Calculated properties

Formula  Space group  System  Functional  Remark  Result
K2Zn2AsP  P-6m2  -  r2SCAN+rVV10 shifted to the HSE06 gap  -  direct absorption onset at α = 10 μm⁻¹ 2.78 eV; direct optical absorption coefficient α at λ = 589 nm 6.3 per μm
TiCoNiPt  Pmmm  -  r2SCAN  -  electric field gradient (EFG) Vzz at platinum nuclei 7.47 ×10²¹ V/m²; EFG asymmetry parameter η at the Pt site 0.98
Ba3IrO6  Fm-3m  -  r2SCAN with spin–orbit coupling  -  orbital moment of Ir for c-axis magnetisation -0.019 μB; orbital moment of O for c-axis magnetisation 0.011 μB; Ir orbital moment for magnetization along [110] -0.020 μB; O orbital moment for magnetization along [110] 0.011 μB
La6IrTe5  C2/m  Mössbauer hyperfine parameters of 193Ir  r2SCAN+rVV10  -  Ir quadrupole splitting 0.69 mm/s; electric field gradient (EFG) Vzz at iridium nuclei 4.05 ×10²¹ V/m²; EFG asymmetry parameter η at the Ir site 0.80
ScIrSn2  Cmcm  -  r2SCAN  -  magnitude of e²qQ/h at the Ir site 248 MHz; highest pure quadrupole resonance frequency of iridium 127 MHz
a-Si3N4  -  Cd_Si, arithmetic mean over sites  r2SCAN  the same calculation in HSE06 failed its lab check in oxides; a learned potential made the glass  (-1/-2) charge transition level above the VBM 0.65 eV
EuOs2P2  I4/mmm  -  r2SCAN  -  magnitude of e²qQ/h at the Os site 400 MHz; highest pure quadrupole resonance frequency of osmium 200 MHz; electric field gradient (EFG) Vzz at phosphorus nuclei 0.36 ×10²¹ V/m²
La2Fe3IrGe4  P-4m2  -  r2SCAN  -  magnitude of e²qQ/h at the Ir site 16.5 MHz; highest pure quadrupole resonance frequency of iridium 9.31 MHz
Ba3AcIr2O9  P63/mmc  -  HSE06  -  magnitude of the largest Ir magnetic moment within atomic spheres 0.61 μB; magnitude of the largest O magnetic moment within atomic spheres 0.12 μB
TiCoPt2  P4/mmm  -  r2SCAN with spin–orbit coupling  -  orbital moment of Ti for c-axis magnetisation -0.010 μB; m_orb(Co) for M ∥ a 0.044 μB
FeRh3  I4/mmm  -  r2SCAN with spin–orbit coupling  -  orbital moment of Fe for c-axis magnetisation 0.056 μB; m_orb(Fe) for M ∥ a 0.058 μB
chalcopyrite copper aluminum disulfide  -  neutral V_Al, in the aluminum-rich limit  r2SCAN  ends as Cu on Al's site beside a vacancy of Cu  defect formation enthalpy ΔHf 3.88 eV
Ge2As2Te5  P-3m1  -  HSE06 with spin–orbit coupling  -  thermoelectric power of the undoped crystal at room temperature 12 μV K⁻¹; thermoelectric power of the undoped crystal at 600 K -17 μV K⁻¹; thermoelectric power of the undoped crystal at 900 K -47 μV K⁻¹
Li4Ba3Sn8  C2/m  electrons  HSE06 with spin–orbit coupling  -  Seebeck coefficient at room temperature and a carrier concentration of 1e+19 cm⁻³ -37 μV K⁻¹; Seebeck coefficient at room temperature and a carrier concentration of 1e+21 cm⁻³ -8 μV K⁻¹
Zr2NiOsBi2  I-42d  189Os Mössbauer spectrum  r2SCAN  -  Os IS (vs. 189Ir source) 0.01 mm/s; Os quadrupole coupling constant 0.68 mm/s; electric field gradient (EFG) Vzz at osmium nuclei 0.95 ×10²¹ V/m²; EFG asymmetry parameter η at the Os site 0.00
LuAl3C3  P63/mmc  holes  r2SCAN with spin–orbit coupling  The undoped crystal's own electrons and holes change the coefficient by 10 μV/K or more up to 10¹⁹ per cm³ at 600 K and up to 10²⁰ at 900 K, and the second set's often at heavier doping and lower temperature too. Those values, of which some even have their sign reversed, hang on the gap, and on giving electrons and holes the same relaxation time. r2SCAN usually makes a gap too narrow. HSE06 gives these bands a gap of 0.70 eV  Seebeck coefficient at 600 K and a carrier concentration of 1e+18 cm⁻³ -19 μV K⁻¹
Y5Al2Se2  Cmce  -  r2SCAN  -  electric field gradient (EFG) Vzz at aluminum nuclei 1.18 ×10²¹ V/m²; EFG asymmetry parameter η at the Al site 0.03; magnitude of e²qQ/h at the Al site 4.17 MHz; highest pure quadrupole resonance frequency of aluminum 1.25 MHz; electric field gradient (EFG) Vzz at selenium nuclei 2.38 ×10²¹ V/m²; EFG asymmetry parameter η at the Se site 0.21
cubic PbSe(110) with a tetragonal HfSiO4(100) overlayer  -  -  r2SCAN+rVV10 with HSE06 band edges  this method missed its lab check  conduction band discontinuity ΔEc (positive if higher in the film) 3.31 eV
SrMgCo2Ge2  P-3m1  -  r2SCAN with spin–orbit coupling  -  MAE density 0.11 MJ/m³; magnetocrystalline anisotropy (MCA) 0.036 meV per magnetic atom
Ti6PtSb2  P-62m  -  r2SCAN  -  electric field gradient (EFG) Vzz at platinum nuclei 35.2 ×10²¹ V/m²; EFG asymmetry parameter η at the Pt site 0.00
cubic yttrium oxide  -  V_O, under the most favorable growth conditions for the defect  r2SCAN with HSE06 band edges  further charges may be stable  formation energy (EF = Eg/2) -0.98 eV
Ni3IrGe4  Pm  -  r2SCAN  -  electric field gradient (EFG) Vzz at iridium nuclei 12.8 ×10²¹ V/m²; EFG asymmetry parameter η at the Ir site 0.45; magnitude of e²qQ/h at the Ir site 252 MHz; highest pure quadrupole resonance frequency of iridium 130 MHz
Mn3Se2S4  P3m1  -  r2SCAN+rVV10  -  elastic stiffness constant C33 20.2 GPa
amorphous Ti0.9Zr0.1O2 on GaN  -  -  r2SCAN with hybrid band edges  a learned potential made the glass; this method failed a lab check: barrier for electrons  ΔEc (insulator relative to the semiconductor) 0.603 eV